Calculated properties

crystal & symmetry & functional & calculated band-gap energy [eV] \\
\hline
Mg8VO9 & I4/mmm & DFT-HSE06 & 2.49 \\
Mn2VS3 & R-3c & r2SCAN+rVV10 & 1.03 \\
VCr2AlC2 & P63/mmc & DFT-r2SCAN & 0.00 \\
InTiF4 & Pnma & r2SCAN+U & 1.98 \\